Computed values

A (11-20) film of Pd2AsTe (approximately 8 Å thick, with Se on the outermost Te sites) was studied in optB88-vdW, where its work function φ equals 5.1 eV.
Within DFT-r2SCAN, the cubic intermetallic MnRh2Ga (110) surface (space group Fm-3m) (slab thickness = 8.4 Å) is found to have a work function φ of 4.6 eV.